First-principles data

Calculations on La₂PSb [P4/mmm] with r²SCAN+rVV10 yield a calculated energy gap of 0.00 eV.
Calculations on Cs₂LiAlF₆ [P3̄m1] with LDA yield a calculated energy gap of 7.51 eV.
In experiments on unstrained Zr3Sn (A15, Pm-3n), the band gap is 0 eV (a metal, no gap). Calculations on Zr3Sn [Cmcm] (on the lattice of Ti3Sn) with HSE06 yield a calculated energy gap of 0.00 eV.
Calculations on K₂PbSe₂O₈ [R3̄m] with r2SCAN yield a calculated energy gap of 4.32 eV.